1. interstitial N2 in amorphous InGaZnO_x (In:Ga:Zn = 2:3:1), ε_F at the CBM, chemical potential taken from N2 gas: HISS (remark: a learned potential made the glass; not checked against measurements; without dispersion) standard deviation of the energy of formation at charge 0 across sites neighbouring voids 0.50 eV
2. interstitial O2 in amorphous In-Zn-O (In:Zn = 1:1), ε_F at the CBM, chemical potential taken from O2 gas: DD-PBE0 (remark: a learned potential made the glass; not checked against measurements, and a related check on crystals missed; without dispersion) standard deviation of the energy of formation at charge 0 across sites neighbouring voids 0.63 eV, standard deviation of the energy of formation at charge -1 across sites neighbouring voids 0.29 eV, standard deviation of the energy of formation at charge -2 across sites neighbouring voids 0.19 eV
3. interstitial H2 in amorphous In-Ga-O (In:Ga = 3:1), ε_F at the CBM, chemical potential taken from H2 gas: HISS (remark: a learned potential made the glass; not checked against measurements) site-to-site scatter (one standard deviation) of formation energies beside voids, with H2 remaining whole in charge state 0 0.08 eV
4. interstitial O2 in amorphous InGaZnO_x (In:Ga:Zn = 2:1:1), ε_F at the CBM, chemical potential taken from O2 gas: DD-PBE0 (remark: a learned potential made the glass; not checked against measurements, and a related check on crystals missed; without dispersion) standard deviation of the energy of formation at charge 0 across sites neighbouring voids 0.55 eV, standard deviation of the energy of formation at charge -1 across sites neighbouring voids 0.31 eV, standard deviation of the energy of formation at charge -2 across sites neighbouring voids 0.32 eV
5. interstitial N2 in amorphous In-Zn-O (In:Zn = 1:3), ε_F at the CBM, chemical potential taken from N2 gas: HSE06 (relaxed in HSE06) (remark: a learned potential made the glass; not checked against measurements; without dispersion) standard deviation of the energy of formation at charge 0 across sites neighbouring voids 0.47 eV
6. an interstitial H2 molecule in amorphous In-Ga-Zn oxide (In:Ga:Zn = 1:2:1), Fermi level at the conduction band minimum, against H2 gas: HSE06 (remark: a learned potential made the glass; not checked against measurements) site-to-site scatter (one standard deviation) of formation energies beside voids, with H2 remaining whole in charge state 0 0.10 eV
7. interstitial O2 in amorphous InGaZnO_x (In:Ga:Zn = 3:1:1), ε_F at the CBM, chemical potential taken from O2 gas: HSE06 (relaxed in HSE06) (remark: a learned potential made the glass; not checked against measurements, and a related check on crystals missed; without dispersion) standard deviation of the energy of formation at charge 0 across sites neighbouring voids 0.31 eV, standard deviation of the energy of formation at charge -1 across sites neighbouring voids 0.35 eV, standard deviation of the energy of formation at charge -2 across sites neighbouring voids 0.32 eV
8. an interstitial O2 molecule in amorphous In2O3, Fermi level at the conduction band minimum, against O2 gas: HSE06 (relaxed in HSE06) (remark: a learned potential made the glass; not checked against measurements, and a related check on crystals missed; without dispersion) standard deviation of the energy of formation at charge 0 across sites neighbouring voids 0.21 eV, standard deviation of the energy of formation at charge -1 across sites neighbouring voids 0.42 eV, standard deviation of the energy of formation at charge -2 across sites neighbouring voids 0.45 eV
9. interstitial H2 in amorphous Ga-Zn-O (Ga:Zn = 5:1), ε_F at the CBM, chemical potential taken from H2 gas: DD-PBE0 (remark: a learned potential made the glass; not checked against measurements) site-to-site scatter (one standard deviation) of formation energies beside voids, with H2 remaining whole in charge state 0 0.12 eV
10. molecular H2 interstitial defect in a-InGaZnO4, ε_F at the CBM, chemical potential taken from H2 gas: DD-PBE0 (remark: a learned potential made the glass; not checked against measurements) site-to-site scatter (one standard deviation) of formation energies beside voids, with H2 remaining whole in charge state 0 0.09 eV
11. interstitial O2 in amorphous InGaZnO_x (In:Ga:Zn = 10:1:1), ε_F at the CBM, chemical potential taken from O2 gas: HSE06 (relaxed in HSE06) (remark: a learned potential made the glass; not checked against measurements, and a related check on crystals missed; without dispersion) standard deviation of the energy of formation at charge 0 across sites neighbouring voids 0.42 eV, standard deviation of the energy of formation at charge -1 across sites neighbouring voids 0.18 eV, standard deviation of the energy of formation at charge -2 across sites neighbouring voids 0.31 eV
12. interstitial H2 in amorphous InGaZnO_x (In:Ga:Zn = 5:1:6), ε_F at the CBM, chemical potential taken from H2 gas: HSE06 (relaxed in HSE06) (remark: a learned potential made the glass; not checked against measurements) site-to-site scatter (one standard deviation) of formation energies beside voids, with H2 remaining whole in charge state 0 0.13 eV
13. interstitial H2 in amorphous In-Ga-O (In:Ga = 1:1), ε_F at the CBM, chemical potential taken from H2 gas: r2SCAN (remark: a learned potential made the glass; not checked against measurements) site-to-site scatter (one standard deviation) of formation energies beside voids, with H2 remaining whole in charge state 0 0.18 eV
14. an interstitial O2 molecule in amorphous In-Ga-Zn oxide (In:Ga:Zn = 2:1:2), Fermi level at the conduction band minimum, against O2 gas: HSE06 (relaxed in HSE06) (remark: a learned potential made the glass; not checked against measurements, and a related check on crystals missed; without dispersion) standard deviation of the energy of formation at charge 0 across sites neighbouring voids 0.44 eV, standard deviation of the energy of formation at charge -1 across sites neighbouring voids 0.37 eV, standard deviation of the energy of formation at charge -2 across sites neighbouring voids 0.33 eV
15. interstitial N2 in amorphous InGaZnO_x (In:Ga:Zn = 4:2:3), ε_F at the CBM, chemical potential taken from N2 gas: HSE06 (relaxed in HSE06) (remark: a learned potential made the glass; not checked against measurements; without dispersion) standard deviation of the energy of formation at charge 0 across sites neighbouring voids 0.39 eV
16. interstitial H2 in amorphous InGaZnO_x (In:Ga:Zn = 1:3:2), ε_F at the CBM, chemical potential taken from H2 gas: HSE06 (remark: a learned potential made the glass; not checked against measurements) site-to-site scatter (one standard deviation) of formation energies beside voids, with H2 remaining whole in charge state 0 0.09 eV